An F atom (bonded to Si; F-Si 1.61 Å) of intact adsorbed SiF4 on Mo(110), with half a layer of O in threefold hollows (2×1) (coverage 0.89 per nm²) was studied in r²SCAN+rVV10 (remark: partly dissociated, with a bond stretched by over 18%; at best metastable, as a reacted form is lower), where its height above the adsorbate-free surface's top heavy atom equals 2.2 Å. Within r²SCAN+rVV10, an F atom (in F5Mo; bonded to Mo, and to Al of the surface; F-Mo 2.20 Å, F-surface Al 1.83 Å; one of 2 alike) of reacted MoF6 (split into F5Mo (on Al and Ru) and F (on Al and Ru)) on clean RuAl(110) slab (coverage 1.00 per nm²) (remark: other products may be lower) is found to have a height above the adsorbate-free surface's top heavy atom of 2.0 Å.